Simulation summary

| crystal | space group | system | method | remark | result | lab value |
|---|---|---|---|---|---|---|
| Ag3Au5 | I4/mmm | -1% biaxial strain in the (110) plane | DFT-PBE | doubtful: the k-mesh, or the interpolation on it, may be too coarse | average DOS within approximately ±0.2 eV of the Fermi level 0.287 states/eV per atom | - |
| AgInSSe | P3m1 | - | PBE+D3(BJ) | doubtful: the k-mesh, or the interpolation on it, may be too coarse | average DOS within approximately ±0.2 eV of the Fermi level 0.251 states/eV per atom | - |
| Zn2NBr | - | free-standing 2D crystal, on the lattice of Zn2NCl | DFT-PBE | doubtful | ionization potential (IP) 4.05 eV | - |
| BiSe | Fm-3m | - | vdW-DF-C09 | - | formation energy per atom -0.20 eV per atom | BiSe (P-3m1): formation enthalpy -48.1 kJ/mol (298.15 K, direct synthesis calorimetry) |
| Al2CS | R3m | -3% biaxial strain in the (0001) plane | HSE06@PBE | - | computed E_gap 1.58 eV | - |
| spinel MgRh2O4 | - | - | DFT-PBEsol | - | unit-cell parameter a 8.524 Å; crystallographic density Dx 6.309 g/cm³; mean distance to the closest neighbouring atom 2.016 Å | a = 8.527 Å (spinel) |
| TiPtS4 | C2/m | on the lattice of ZrPtS4 | rVV10 | doubtful: the gap is so narrow that the bands may be crossed or inverted | computed E_gap 0.12 eV | - |
| SnAsO3 | Fm-3m | - | DFT-PBE | - | computed E_gap 0.45 eV | - |